Crystal	Space group	Functional	Energy of formation [eV/atom]	measured
Ga2V4O9	P-3c1	r²SCAN+rVV10	-2.48	-
CaRhIn	Pnma, no. 62	r2SCAN	-0.61	-
Ac₃SnSe₂	P-3m1, no. 164	r²SCAN+rVV10	-1.73	-
Mg2Ni3O8	R-3m	r²SCAN+U	-1.49	-
In₃CrO₆	R-3, no. 148	r²SCAN+U	-2.04	-
La₂PtGe	P2₁/m, no. 11	r2SCAN	-1.09	-
Ba₂ZnTeO₆	C2/m, no. 12	r²SCANh	-2.21	-
RbSb₂Se₄	P-1, no. 2	r²SCAN+rVV10	-0.59	-
La₅Si₃O₁₃	P6₃/m, no. 176	r²SCAN0	-3.57	-
Al₂Te₄O₁₁	P2₁/c, no. 14	r2SCAN	-1.73	-
Li₂LaAu	Pmmn, no. 59	r2SCAN	-0.44	-
Ti₅Re₄Cu	P4/mmm, no. 123	r2SCAN	-0.39	-
ScCuIn₂	Cmcm, no. 63	PBEsol	-0.30	-
K₂Ni₅Si₄	C2/m, no. 12	r2SCAN	-0.29	-
Zr₃ZnB	Cmcm, no. 63	r2SCAN	-0.37	-
Mg₃ZnO₄	I4/mmm, no. 139	r2SCAN	-2.64	-
TiRhAl₅	P4/mmm, no. 123	r2SCAN	-0.61	-
Tl₂TiO₃	Pnma, no. 62	HSE06	-1.95	-
Fe₅Sn	P-3m1, no. 164	r2SCAN	0.05	-
SbS	P21/c	vdW-DF-cx	-0.11	-
Nb3Fe8Al	P3m1	r2SCAN	-0.07	-
Ag₂In₂TeSe₃	C2, no. 5	r²SCAN+rVV10	-0.45	-
SrNi₄Sn₂	I4/mcm, no. 140	r²SCAN+rVV10	-0.30	-
GaSnO3	P-31m	r2SCAN	-1.73	-
TlScS2	P63/mmc	r²SCAN+rVV10	-1.61	-
Bi₂Ge₃Te₆	R3m, no. 160	vdW-DF-cx	-0.12	Bi2Ge3Te6 (R-3m): formation enthalpy = -234 kJ/mol
antiperovskite Sr₃GeO	Pnma, no. 62	HSE06	-1.46	-
γ′-Ni3Al	Pm-3m	r2SCAN	-0.42	formation enthalpy = -0.397 eV/atom (298 K, Knudsen effusion mass spectrometry)
Cu₂HgO₄	P2₁/c, no. 14	r2SCAN	-0.49	-
In₃GaO₆	Ia-3, no. 206	r2SCAN	-1.87	-
InSb2Te4	R-3m	r²SCAN+rVV10	-0.19	-
Y₆As₅	C2/m, no. 12	r2SCAN	-1.64	-